Calculated properties

[GGA-PBEsol] Nb6CN2 (P-3m1), neutral N vacancy, 36-atom cell: density of states within about 0.4 eV of the Fermi level = 0.543 states/eV per atom
[GGA-PBEsol] FeNiHfTiO6 (R3, No. 146): net magnetic moment = 0.6 μB/atom
[GGA-PBE] GeO2 (Cmmm), B substituting for Ge (site 2 of 2), under +0.75% of biaxial strain in the (110) plane, 12.5% B: lattice constant a = 6.354 Å, lattice constant b = 6.397 Å, lattice constant c = 2.928 Å, mean distance from the doped site to its 6 nearest neighbours = 2.025 Å, change in volume per atom = 0.328 %
[GGA-PBE] Si3C2 (R-3m), neutral F interstitial, 40-atom cell: density of states within about 0.4 eV of the Fermi level = 0.103 states/eV per atom
[GGA-PBE] Ti2CdPb (Pmmm, No. 47), Al on the Cd site, substituted fraction x = 1/8: density of states within about 0.4 eV of the Fermi level = 0.911 states/eV per atom
[optB86b-vdW] TiVCN (R3m, No. 160), neutral H interstitial, relative to the pure elements, supercell of 28 atoms (remark: doubtful: it includes the strain energy of another functional's geometry): formation energy = 1.6 eV
[PBE+D3] Mg8As4BrCl3 (R-3m, No. 166): formation energy = -1.0 eV/atom
[PET-OMat-S+D3(BJ) (machine-learned potential)] InAl2AsSb2 (Cm, No. 8): formation energy = -0.1 eV/atom